With hybrid DFT (HSE06), we obtain for Sr2MnO3 (Immm) a ΔE_f of -2.4 eV per atom.
Calculations on CdLaYAl (F-43m) with HISS yield a volume of 27 A^3/atom.
With DFT (LDA), we obtain for hexagonal Cu₂Zn₄GeSi (P6̄m2, hexagonal) a density of states within about 0.2 eV of the Fermi energy of 0.307 states/eV per atom.
With DFT-PBEsol, we obtain for monoclinic Sr₂ZnPbTe₄ (P2/m, monoclinic) an electron band mass of 0.26 mₑ.
With DFT (r2SCAN), we obtain for ZnCdHg3STe4 (Cm) a ΔE_f of -0.3 eV per atom.
With DFT (r2SCAN), we obtain for rhombohedral Nb₂W₃Al (R3̄m, rhombohedral) (constrained to the Nb₂V₃Al lattice) (remark: doubtful) a Drude ħω_p (rms average over x, y and z) of 4.686 eV and a c-axis unscreened plasma energy of 4.255 eV.
Calculations on trigonal Hf₃ZrIn₂C₂ (P3m1, trigonal) with SCAN yield a density of states within about 0.2 eV of the Fermi energy of 0.243 states/eV per atom.
With DFT-PBEsol, we obtain for tetragonal LaPdZnGe₂ (I4̄m2, tetragonal) (biaxially strained by +1% in the (110) plane) a density of states within about 0.2 eV of the Fermi energy of 0.250 states/eV per atom, an elastic strain energy of 1.971 meV/atom and an average in-plane stress (tensile positive) of 1.681 GPa.
With HSE12s, we obtain for Ni2AuCd (P4/mmm) (remark: without LO-TO splitting) a highest Γ-point phonon frequency of 216 cm⁻¹.
With SOGGA, we obtain for SrZrP2O8 (C2/m) an average electronic part of the relative permittivity of 3.107 and an orientationally averaged refractive index in the long-wavelength limit of 1.763.
With DFT-PBEsol, we obtain for CuPt2Zn (I-4m2) a K_0 of 209 GPa.
With DFT (r2SCAN), we obtain for tetragonal Ru₂Ge₃ (P4̄c2, tetragonal) (at a pressure of 12 GPa) (remark: without LO-TO splitting) a highest Γ-point phonon frequency of 364 cm⁻¹.